DFT results

Calculations on monoclinic Ge1 Hf2 O8 Si1 in C2/m, No. 12 with HSEsol yield a calculated band gap of 3.25 eV.
Calculations on Ge2SnS2Se in Imm2 with DFT-LDA yield a calculated band gap of 0.00 eV.
Calculations on ZrMo2O8 in C2/c (-1.5% biaxial strain in the (010) plane) with SCAN yield a calculated band gap of 3.21 eV.
With PBE0@PBE, we obtain for triclinic Li4 O5 Te1 in P-1, No. 2 (-4.5% biaxial (010) strain at constant perpendicular cell length) a calculated band gap of 5.79 eV.